First-principles data

alpha-quartz SiO2 (space group P3221), Ge on Si's site next to interstitial H, charge +1, C1 symmetry, atom: the defect's H, with 1 O as neighbours by DFT (r2SCAN) -> H···O distance to the nearest acceptor that the O–H bond points toward 1.94 Å, donor–acceptor distance d(O···O) for the closest acceptor faced by O–H 2.94 Å, O–H···O bond angle for the closest acceptor that O–H points towards 179 °